Calculated properties

Q: What does PET-OMat-S (machine-learned potential) give for Pb3Mg3SSe5 in P3m1, trigonal?
A: The lowest optical phonon at the zone centre (negative if imaginary) is 30.18 cm⁻¹.

Q: What does DFT-LDA give for Ag2MnSiS4 in I-42m, tetragonal (spiral magnetic structure, 120° turn angle)?
A: The magnetic moment is 0.0 μB per atom.

Q: What does PET-MAD-S 1.6 (machine-learned potential) give for YPd6Sb in P4/mmm, tetragonal (uniaxially strained by -2.4% along [001])?
A: The volume is 17 Å³ per atom.

Task: estimate the DFT (PBEsol) result for In8NAs7 in R3, rhombohedral (+4.5% [1-100]/[0001] shear strain).
Answer: theoretical band gap 0.0 eV

Task: estimate the HSE06 hybrid DFT result for La2YBiTe2 in Imm2 (+2.4% uniaxial strain along [001]).
Answer: theoretical band gap 0.0 eV

Q: What does r2SCAN meta-GGA give for RhC6N6H3 in P-31m, trigonal (remark: doubtful)?
A: The electron effective mass is 1.97 electron masses.

Task: estimate the MS1 result for CrB-type ScSi.
Answer: density of states within about 0.2 eV of the Fermi level 0.487 states/eV per atom and mean Fermi velocity 4.619 10⁵ m/s

Q: What does SevenNet-l3i5 (machine-learned potential) give for Y6Cu2ZnAg3 in I4mm, tetragonal?
A: The formation energy is -0.3 eV per atom.

Q: What does DFT (PBEsol) give for CdMoIr2 in P4/mmm?
A: The density of states within about 0.2 eV of the Fermi level is 0.548 states/eV per atom, the mean Fermi velocity is 6.109 10⁵ m/s, the shear modulus (Hill average) is 114.6 GPa, the Young's modulus (Hill average) is 296.1 GPa, the elastic constant C11 is 457.0 GPa and the elastic constant C12 is 101.1 GPa.

Q: What does r2SCAN meta-GGA give for LuHfNO2 in Imma, orthorhombic (under an applied pressure of 2.5 GPa)?
A: The hole mass (harmonic mean over directions) is 0.416 m_e.

Q: What does DFT (PBEsol) give for CdZn4Se3Te2 in Cm (+1.6% biaxial strain in the (001) plane) (remark: doubtful)?
A: The hole mass (harmonic mean over directions) is 0.186 m_e.

Q: What does r2SCAN meta-GGA give for Mo3Pt5 in P4/mmm, tetragonal?
A: The density of states within about 0.2 eV of the Fermi level is 0.699 states/eV per atom.